Calculations on the (331) surface plane of LuScRu2 [Fm-3m] with DFT-PBEsol yield a surface energy of 2.1 J m-2.
With r2SCAN+rVV10, we obtain for the (130) surface plane of NaSbBr4 [C2/c] a surface energy of 0.2 J m-2.
Calculations on the (001) surface plane of Ba4HgSn11O16 [Pm] with DFT-r2SCAN yield a surface energy of 0.4 J m-2.
With DFT-r2SCAN, we obtain for the (110) surface of Nd3Si6N11 [P4bm] a surface energy of 2.4 J m-2.
With DFT-r2SCAN, we obtain for the (111) surface plane of A15 trimolybdenum silicide a surface energy of 3.0 J m-2.
With DFT-r2SCAN, we obtain for the (01-11) surface of CaGa2H2 [P-3m1] a surface energy of 0.9 J m-2.
With r2SCAN+rVV10, we obtain for the (110) surface plane of Li2PtSb [F-43m] a surface energy of 0.9 J m-2.
Calculations on the (310) surface of Nb4MoSn2Si [I4/mcm] with DFT-r2SCAN yield a surface energy of 2.0 J m-2.
With DFT-r2SCAN, we obtain for the (110) surface plane of MgTiPt2 [P4/mmm] a surface energy of 1.9 J m-2.
Calculations on the (021) surface plane of AsPO5 [P2_12_12_1] with DFT-r2SCAN (remark: perhaps lowered by a distortion) yield a surface energy of 1.1 J m-2.
Calculations on the (100) surface plane of TiSn4O10 [P-42_1m] with DFT-r2SCAN yield a surface energy of 1.3 J m-2.
Calculations on the (103) surface plane of ScSnO [P4/nmm] with DFT-PBEsol yield a surface energy of 0.9 J m-2.
Calculations on the (211) surface plane of Mg2Rh5SiB2 [P4/mbm] with DFT-r2SCAN yield a surface energy of 2.2 J m-2.
Calculations on the (221) surface plane of Ti3Pd [Pm-3n] with DFT-r2SCAN yield a surface energy of 2.1 J m-2.
Calculations on the (311) surface plane of Cs2PbBr6 [Fm-3m] with r2SCAN+rVV10 (remark: may be polar) yield a surface energy of 0.3 J m-2.
With DFT-r2SCAN, we obtain for the (11-2) surface plane of Ta11WSi24 [C2] a surface energy of 2.1 J m-2.